Compound, Space group, Method, Remark, ΔH_mix relative to GaAlAs2 (P3m1) and BAlAs2 (P3m1) [meV/atom]
Al3As6BGa2, #157, PBE+D3(BJ), doubtful: it includes the strain energy of another functional's geometry, -30.16